r²SCAN ΔSCF predicts that an N atom (bonded to 5 Ta at 2.06 to 2.21 Å; 2.4 Å from the defect's centre; 2.1 Å into the electrode from the electrode's outer plane) at interstitial O (3.4 Å into the electrode from the electrode's outer plane) in a stack of monoclinic HfO2(001) between TaN(001) electrodes (remark: atoms' shifts narrowly missed their lab check; one small model of the interface; the stack has a lower, rebuilt form; includes a wider rearrangement of the stack) has a change in the same atom's N 1s binding energy on introducing the defect of -0.78 eV. r²SCAN ΔSCF on r²SCAN+rVV10 geometries predicts that an N atom (in C6H18N3Ti; bonded to 2 C and Ti; one of 3 alike) of the adsorbed product of the step Si-H* + Ti(NMe2)4 → Si-Ti(NMe2)3* + HNMe2 on Si0.5Ge0.5(100)-(2×1):H with one H per dimer atom (adsorbed at a surface density of 0.82 × 10¹⁴ per cm²) (remark: not checked against measurements; one random arrangement of the alloy; the product may have lower forms) has a N 1s core-level shift (CLS) referenced to N bonded to 2 C and Ti in a free Ti(NMe2)4 molecule of 0.05 eV, an initial-state part of the N 1s shift (relative to N bonded to 2 C and Ti in gaseous Ti(NMe2)4) of 1.38 eV and a final-state (screening) part of the N 1s shift (relative to N bonded to 2 C and Ti in gaseous Ti(NMe2)4) of -1.33 eV. HSE06 ΔSCF on r²SCAN+rVV10 geometries predicts that an N atom (in a molecule with no bond to the surface; bonded to 2 H and C; accepting an H bond from O, donating an H bond to O) of intact adsorbed ethylenediamine on low-cristobalite SiO2 (101) facet terminated by single silanols at 4.9/nm² (adsorbed at a surface density of 0.61 × 10¹⁴ per cm²) (remark: not checked against measurements) has a core-level N 1s binding-energy shift (relative to N bonded to 2 H and C in gaseous ethylenediamine, a mean over 2 such atoms) of 0.38 eV. PBEsol ΔSCF on HSE06 geometries predicts that an N atom (bonded to 2 Al at 1.93 to 2.10 Å and 2 Ga at 1.93 to 1.96 Å; 3.2 Å from the defect's centre; 0.8 Å into the Al0.25Ga0.75N from the interface at the N face (000-1) of Al0.25Ga0.75N) at an N dangling bond (backed by three Al) (charge -1; 1.3 Å into the Al0.25Ga0.75N from the interface at the N face (000-1) of Al0.25Ga0.75N) in a stack of Al2O3 layer on the (0001) surface of Al0.25Ga0.75N (remark: atoms' shifts narrowly missed their lab check; one small model of the interface; the glass has partly ordered) has a change in the same atom's N 1s binding energy on introducing the defect of -0.30 eV, an initial-state part of the defect-induced N 1s BE shift (same atom, with vs. without the defect) of -0.30 eV and a final-state (screening) contribution to the N 1s binding energy shift relative to the same atom in the defect-free structure of 0.00 eV. HSE06 ΔSCF on r²SCAN+rVV10 geometries predicts that an N atom (in C4H12NSi; bonded to 2 C and Si, and to Zn of the surface) of the adsorbed product of the step SiH2(NEt2)2 → SiH2(NEt2)* + NEt2* on ZnO(10-10) (wurtzite, clean surface) (adsorbed at a surface density of 0.75 × 10¹⁴ per cm²) (remark: not checked against measurements; the product may have lower forms) has a N 1s binding energy shift with respect to N bonded to 2 C and Si in vapour-phase SiH2(NEt2)2 of 1.15 eV. r²SCAN ΔSCF on r²SCAN+rVV10 geometries gives an N atom (bonded to 2 H and C, and to Cu of the surface; one of 2 alike) of intact adsorbed ethylenediamine on bare Cu(111) (coverage 1.14 per nm²) (remark: not checked against measurements) a core-level N 1s binding-energy shift (relative to N bonded to 2 H and C in gaseous ethylenediamine, a mean over 2 such atoms, after adding the adsorbate-free surface's work function) of 0.05 eV, an initial-state part of the N 1s shift (relative to N bonded to 2 H and C in gaseous ethylenediamine, a mean over 2 such atoms, after adding the adsorbate-free surface's work function) of 3.06 eV and a final-state (screening) part of the N 1s shift (relative to N bonded to 2 H and C in gaseous ethylenediamine, a mean over 2 such atoms, after adding the adsorbate-free surface's work function) of -3.01 eV. HSE06 ΔSCF on r²SCAN+rVV10 geometries predicts that an N atom (in C6H18N3Zr; bonded to 2 C and Zr; one of 3 alike) of reacted Zr(NMe2)4 (split into C6H18FN3Zr (with F from the slab, with no bond to the surface) and C2H6N (on Si)) on β-Si3N4(0001) with 6.0 F and 6.0 NH per nm² (coverage 0.67 per nm²) (remark: not checked against measurements; other products may be lower) has a N 1s binding energy shift with respect to N bound to 2 C and one Zr in gas-phase TDMAZr of 0.44 eV. r²SCAN ΔSCF on r²SCAN+rVV10 geometries gives an N atom (bonded to 2 C and Ta, and to Ir of the surface; one of 2 alike) of intact adsorbed Ta(NtBu)(NEt2)3 on bare Ir(111) surface (adsorbed at a surface density of 0.63 × 10¹⁴ per cm²) (remark: not checked against measurements) a core-level N 1s binding-energy shift (relative to N bonded to 2 C and Ta in gaseous Ta(NtBu)(NEt2)3, after adding the adsorbate-free surface's work function) of 0.73 eV, an initial-state part of the N 1s shift (relative to N bonded to 2 C and Ta in gaseous Ta(NtBu)(NEt2)3, after adding the adsorbate-free surface's work function) of 3.03 eV and a final-state (screening) part of the N 1s shift (relative to N bonded to 2 C and Ta in gaseous Ta(NtBu)(NEt2)3, after adding the adsorbate-free surface's work function) of -2.30 eV. r²SCAN ΔSCF on r²SCAN+rVV10 geometries predicts that an N atom (bonded to 2 C and Si, and to Hf of the surface) of intact adsorbed SiH3(NMe2) on am-HfO2 with a surface OH concentration of 6.7 per nm² (adsorbed at a surface density of 0.84 × 10¹⁴ per cm²) (remark: not checked against measurements; one small patch, and a learned potential made the glass) has a core-level N 1s binding-energy shift (relative to N bonded to 2 C and Si in gaseous SiH3(NMe2)) of -0.46 eV, an initial-state part of the N 1s shift (relative to N bonded to 2 C and Si in gaseous SiH3(NMe2)) of 1.01 eV and a final-state (screening) part of the N 1s shift (relative to N bonded to 2 C and Si in gaseous SiH3(NMe2)) of -1.47 eV. PBEsol ΔSCF on r²SCAN+rVV10 geometries predicts that an N atom (in C7H10NZr; bonded to 2 C and Zr, and to Zr of the surface) of the adsorbed product of the step O-Zr(C5H5)(NMe2)2* → O-Zr(C5H5)(NMeCH2)* + HNMe2 (earlier: ZrCp(NMe2)3 binds at O-H and loses NMe2 as HNMe2) on hydroxylated monoclinic ZrO2(-111), with 4.5 bridging OH per nm² (coverage 0.75 per nm²) (remark: not checked against measurements; the product may have lower forms) has a N 1s core-level shift (CLS) vs. gas-phase CpZr(NMe2)3 N bonded to 2 C and Zr, mean of 3 alike atoms of -0.53 eV. RPBE ΔSCF on r²SCAN+rVV10 geometries gives an N atom (in C4H10N; bonded to 2 C, and to Si and Ti of the surface) of reacted Ta(NtBu)(NEt2)3 (split into C12H29N3Ta (on Si and Ti) and C4H10N (on Si and Ti)) on bare C54-TiSi2(001) (coverage 0.64 per nm²) (remark: not checked against measurements; the thin slab distorts; the surface is metastable, as it has a lower form; other products may be lower) a core-level N 1s binding-energy shift (relative to N bonded to 2 C and Ta in gaseous Ta(NtBu)(NEt2)3, after adding the adsorbate-free surface's work function) of -0.48 eV. r²SCAN ΔSCF on HSE06 geometries gives an N atom (bonded to 1 H at 1.01 Å and 2 Si at 1.72 to 1.73 Å; bonded to the added H; 0.4 Å into the amorphous Si3N4 from the interface) at interstitial H (charge 0; spin moment 1 μB; 0.3 Å into the Si from the interface) in a stack of Si3N4/Si(001) (remark: atoms' shifts narrowly missed their lab check; one small model of the interface; the mean of any spin-split line; the H stays a proton, with its electrons on the stack's own atoms) a ΔBE(N 1s) vs. the interior mean of defect-free amorphous Si3N4 of -0.20 eV. PBEsol ΔSCF on HSE06 geometries gives an N atom (bonded to 3 Ga at 1.91 to 1.97 Å and 1 Al at 1.93 Å; 2.3 Å from the defect's centre; 1.6 Å into the Al0.25Ga0.75N from the interface at the N face (000-1) of GaN) at interstitial H (charge -1; 0.3 Å into the Al0.25Ga0.75N from the interface at the N face (000-1) of GaN) in a stack of fully strained Al0.25Ga0.75N epilayer on GaN(0001) (remark: atoms' shifts narrowly missed their lab check; one small model of the interface; the alloy is an ordered stand-in; includes this model's interface dipole) a N 1s binding energy shift referenced to the average in the interior of defect-free GaN of -0.83 eV, an initial-state contribution to the N 1s core-level shift relative to the mean line position inside defect-free GaN of -0.93 eV and a final-state contribution to the N 1s binding-energy shift relative to the mean line inside defect-free GaN of 0.10 eV. PBEsol ΔSCF on r²SCAN+rVV10 geometries predicts that an N atom (in C2H6N; bonded to 2 C, and to 2 Rh of the surface) of reacted Ta(NMe2)5 (split into C8H24N4Ta (on Rh) and C2H6N (on Rh)) on bare Rh(111) surface (adsorbed at a surface density of 1.01 × 10¹⁴ per cm²) (remark: not checked against measurements; other products may be lower) has a core-level N 1s binding-energy shift (relative to N bonded to 2 C and Ta in gaseous Ta(NMe2)5, a mean over 5 such atoms, after adding the adsorbate-free surface's work function) of 0.92 eV. PBEsol ΔSCF on r²SCAN+rVV10 geometries gives an N atom (in C8H26HfN4; bonded to H, 2 C and Hf; donating an H bond to O; one of 2 alike) of reacted Hf(NMe2)4 (turned into C8H26HfN4 (with H2 from the slab, on O)) on AlN(0001) with its top Al layer fully capped by OH and H2O in a 3:1 ratio (adsorbed at a surface density of 1.00 × 10¹⁴ per cm²) (remark: not checked against measurements; the slab has an unscreened polarization field; the surface is metastable, as it has a lower form; other products may be lower) a N 1s XPS peak shift in binding energy, with N bonded to 2 C and one Hf in vapor-phase Hf(NMe2)4 set to zero of 2.06 eV. PBEsol ΔSCF on r²SCAN+rVV10 geometries gives an N atom (in C2H6N; bonded to 2 C, and to 2 Ga of the surface) of the adsorbed product of the step Hf(NMe2)4 → Hf(NMe2)3* + NMe2* on bare (010)-oriented β-Ga2O3 surface (adsorbed at a surface density of 0.73 × 10¹⁴ per cm²) (remark: not checked against measurements; the surface is metastable, as it has a lower form; the product may have lower forms) a N 1s XPS peak shift in binding energy, with N bonded to 2 C and one Hf in vapor-phase Hf(NMe2)4 set to zero of 1.91 eV.